Computed values

Task: estimate the optB88-vdW//rev-vdW-DF2 result for the reaction Ru(cymene)(chd)* + O* → Ru(cyclo[CH2CHCHCHCHCH])(cymene)* + OH* on Ru(10-15) (chd: 1,3-cyclohexadiene, cymene: p-cymene) (remark: this method puts whole depositions too far uphill).
Answer: ΔrE for separately adsorbed species -0.17 eV